Calculated properties

r2SCAN meta-GGA run on GaAlSe₃ (R3c, #161) finished: c13 = 43.12 GPa, c33 = 143.9 GPa, c44 = 24.70 GPa, Poisson's ratio (Hill) = 0.315, v_L (polycrystal) = 4.857 km/s, polycrystalline shear wave velocity = 2.526 km/s
WC run on wurtzite MgTe (P6₃mc, #186), -0.75% equibiaxial strain in (0001) finished: lowest zone-centre optic mode frequency (negative when imaginary) = 34.88 cm^-1